Simulation summary

PET-OMat-S (machine-learned potential) gives FeCu2Ga (P4/mmm) a lowest zone-center optical phonon frequency (negative if imaginary) of 151.5 cm-1. PBEsol gives FeTi2S4 (Fd-3m) (at 4 GPa) a net magnetic moment μ of 0.00 μ_B/atom. TPSS gives cubic perovskite PZO a median photon energy of the optical transitions of 5.864 eV. PBEsol predicts that Ca5Ir3S12 (P-62m) (-0.8% uniaxial strain along [1-100]) has an average volume per atom of 19.4 Å³/atom. PBEsol predicts that HfWO5 (C2/m) has an average volume per atom of 14.0 Å³/atom. LDA predicts that Hf4TiS5Se5 (#156) (+2% biaxial strain in the (0001) plane, other dimensions held) (remark: doubtful: the gap is so narrow that the bands may be crossed or inverted) has a calculated energy gap of 0.12 eV. r²SCAN+SOC predicts that V4AlSn (#97) has an average volume per atom of 15.6 Å³/atom. vdW-DF3-opt2 gives Al3GaO4 (#5) (+1% biaxial strain in the (001) plane) a calculated lowest direct band-gap energy E_dir of 2.730 eV. r²SCAN predicts that V5W2Cr (#139) (at 12 GPa) has a near-Fermi-level density of states (DOS, window half-width ≈ 0.2 eV) of 1.027 states/eV per atom. MACE-MPA-0 (machine-learned potential) gives ReO3-type titanium trifluoride a longitudinal wave speed cL in a polycrystal of 7.105 km/s, a S-wave velocity of the polycrystalline material of 3.539 km/s and a Debye temperature derived from elastic moduli of 474.0 K. HSE06 predicts that SrCa3Mg4 (#123) (remark: without LO-TO splitting) has an ω_max(Γ) of 194 cm-1. GLLB-SC gives CdSiCl6 (#148) a calculated lowest direct band-gap energy E_dir of 4.455 eV. SevenNet-l3i5 (machine-learned potential) gives Lu2NO (#227) a S-wave velocity of the polycrystalline material of 2.798 km/s and a Debye temperature derived from elastic moduli of 395.1 K. LDA predicts that Pd3Al (#65) (on the lattice of Ni3Al) has a near-Fermi-level density of states (DOS, window half-width ≈ 0.2 eV) of 0.378 states/eV per atom. PET-MAD-S 1.6+D3(BJ) (machine-learned potential) gives B2AsBi (#160) (+1% uniaxial strain along [11-20]) a strain energy per atom of 1.008 meV per atom and a σ (uniaxial, tension positive) of 1.958 GPa. r²SCAN predicts that Fe6In2SnPb3 (Imm2) (at 3 GPa) (remark: not the ground state) has an a-axis length of 5.337 Å, a b lattice parameter of 9.134 Å, a unit-cell parameter c of 9.253 Å, a crystallographic density Dx of 9.608 g/cm³, a ⟨dNN⟩ of 2.670 Å and a shortest In nearest-neighbour distance of 2.669 Å. PBEsol+DMFT gives Cu2NiSn (#123) (-3% uniaxial strain along [110]) a calculated energy gap of 0.00 eV. LDA predicts that NiGe2P3 (Cm) has a near-Fermi-level density of states (DOS, window half-width ≈ 0.4 eV) of 0.267 states/eV per atom. LDA predicts that cubic Laves phase GdAl2 has a near-Fermi-level density of states (DOS, window half-width ≈ 0.2 eV) of 0.421 states/eV per atom, a DOS spin polarization near EF of -12.30 % and a largest single-site spin moment (m_max) of 7.436 Bohr magnetons. PET-OMAD-S+D3(BJ) (machine-learned potential) gives C3H12AlN (#160) an average volume per atom of 8.8 Å³/atom. r²SCAN gives MgAg2TeSe4 (#74) (+1% biaxial strain in the (010) plane, other dimensions held) a strain energy per atom of 1.826 meV per atom and an avg. in-plane stress (+ = tension) of 1.329 GPa. rMS-RPBEl gives InNiGaF6 (P312) an effective mass of electrons of 4.21 m_0. r²SCAN predicts that HfTaNb4B8 (#12) (+2.25% biaxial strain in the (001) plane, other dimensions held) has a ⟨dNN⟩ of 2.107 Å, a shortest Ta nearest-neighbour distance of 2.472 Å and a longest Ta–X distance (X = first-shell neighbor) of 2.536 Å. r²SCAN gives In2AlP3 (Imm2) an effective mass of electrons of 0.13 m_0. MACE-MPA-0 (machine-learned potential) gives Sc5SbBi4 (#87) an elastic constant C44 of 25.85 GPa, a Poisson's ratio (Hill) of 0.259, a longitudinal wave speed cL in a polycrystal of 3.848 km/s, a S-wave velocity of the polycrystalline material of 2.194 km/s and a Debye temperature derived from elastic moduli of 242.2 K. PBEsol predicts that Cu2BiAlSe4 (#121) has a formation energy of -0.36 eV per atom. PBEsol gives Pd3PtTe6 (#160) an average volume per atom of 23.1 Å³/atom. r²SCAN predicts that Ti2FeIr2CuGa2 (#115) (P-4m2 order with 67% unlike pairs) has a net magnetic moment μ of 0.15 μ_B/atom. PBEsol predicts that AuAg2Sn2 (#51) has a near-Fermi-level density of states (DOS, window half-width ≈ 0.2 eV) of 0.376 states/eV per atom. SCAN+rVV10 predicts that Pb4HgSeTe4 (#139) has a formation energy of -0.30 eV per atom. PBEsol gives Mn2AgAl3 (#123) a net magnetic moment μ of 0.68 μ_B/atom. HSE06 predicts that MgLi2SiS4 (#121) has an absorption edge at α = 10 μm⁻¹ of 5.340 eV, a reflectance at 589 nm of 12.05 %, a real refractive index (589 nm) of 2.063, an extinction coefficient at 589 nm of 0.000, a real refractive index (193 nm) of 3.010 and an extinction coefficient at 193 nm of 0.763.